HSE06 ΔSCF on r2SCAN+rVV10 geometries predicts that a surface Zn atom (bonded to 3 O, and to O of the adsorbate; 1.3 Å below the adsorbate-free surface's top heavy atom; one of 2 alike) beside the adsorbed product of the step OH* + H2O2 → OOH* + H2O on (0001) face of wurtzite-structure ZnO after hydroxylation, carrying 5.6 OH bridges per nm² (coverage 0.92 per nm²) (remark: the slab has an unscreened polarization field; the slab's own field lowers the top's lines by roughly 0.2 eV against the substrate's; the product may have lower forms) has a core-level Zn 2p3/2 binding-energy shift (relative to the substrate's own line) of 0.16 eV.